When a single selenium impurity atom in rock-salt TiC is calculated with r²SCAN, the heat of solution of selenium on the carbon sublattice is 0.58 eV, the C-site substitutional solution enthalpy of Se at solute saturation is 2.48 eV and the Se_C defect relaxation volume ΔV_rel is 13.6 Å³. When a single selenium impurity atom in cubic TaC is calculated with r²SCAN, the heat of solution of selenium on the carbon sublattice is 3.27 eV, the C-site substitutional solution enthalpy of Se at solute saturation is 4.33 eV and the Se_C defect relaxation volume ΔV_rel is 14.2 Å³. We ran r²SCAN on a dilute Se solute in Ti6CN (space group P-31c) and found that its heat of solution of selenium on the carbon sublattice is -1.40 eV, its C-site substitutional solution enthalpy of Se at solute saturation is 1.43 eV and its Se_C defect relaxation volume ΔV_rel is 14.1 Å³.